- CHCCCHCO(ads) → CHCCCH(ads) + CO(ads) on Ir(100): harmonic transition-state theory on optB88-vdW//rev-vdW-DF2 (remark: the same calculation in rev-vdW-DF2 missed its lab check on barriers) log10 of the forward rate constant in s⁻¹ at 200 °C 9.4, log10 of the forward rate constant in s⁻¹ at 300 °C 10.1, log10 of the forward rate constant in s⁻¹ at 400 °C 10.6, log10(k_rev/s⁻¹) at 300 °C, per site at unit coverages -1.6
- reaction HfCpN* + H* → HfN* + CpH* on Hf/N-terminated HfN(100): harmonic transition-state theory on rev-vdW-DF2 (remark: this method missed its lab check on barriers; the saddle is only one stage's, and another may be higher; DFT didn't follow the whole path) log10 of the forward rate constant in s⁻¹ at 200 °C, per site at unit coverages -9.4, log10 of the forward rate constant in s⁻¹ at 300 °C, per site at unit coverages -5.6, log10 of the forward rate constant in s⁻¹ at 400 °C, per site at unit coverages -2.9, log10(k_rev/s⁻¹) at 300 °C, per site at unit coverages 5.9
- the reaction SiHOC(CH3)(CHC(CH3)(O))* → SiOC(CH3)(CHC(CH3)(O))* + H* on Ru(10-11): harmonic transition-state theory on optB88-vdW//rev-vdW-DF2 (remark: the same calculation in rev-vdW-DF2 missed its lab check on barriers; the saddle is mainly another motion than the bond's breaking) log10 of the forward rate constant in s⁻¹ at 200 °C 12.1, log10 of the forward rate constant in s⁻¹ at 300 °C 12.3, log10 of the forward rate constant in s⁻¹ at 400 °C 12.4, log10(k_rev/s⁻¹) at 300 °C, per site at unit coverages 7.3
- the reaction MoO2(acac)2* → MoO2(acac)* + acac* on Mo(110) precovered with 4.6 H per nm², 1.75 nm² cell, acac: acetylacetonate: harmonic transition-state theory on optB88-vdW//rev-vdW-DF2 (remark: the same calculation in rev-vdW-DF2 missed its lab check on clean surfaces' barriers; an adsorbed state may be short-lived; the barrier may be too high, as the path starts above the reactants' lowest state; only an estimate, as no saddle converged; may be too fast, as any rise to the separated fragments isn't counted; further bonds break past the saddle) log10 of the forward rate constant in s⁻¹ at 200 °C 2.0, log10 of the forward rate constant in s⁻¹ at 300 °C 3.9, log10 of the forward rate constant in s⁻¹ at 400 °C 5.3
- bond cleavage in N2H4* yielding NH2NH* and H* on the (211) facet of Rh after preadsorption of 1.7 C5H4Et per nm², 1.78 nm² cell: harmonic transition-state theory on RPBE//rev-vdW-DF2 log10 of the forward rate constant in s⁻¹ at 200 °C 6.6, log10 of the forward rate constant in s⁻¹ at 300 °C 7.7, log10 of the forward rate constant in s⁻¹ at 400 °C 8.6, log10(k_rev/s⁻¹) at 300 °C, per site at unit coverages 3.0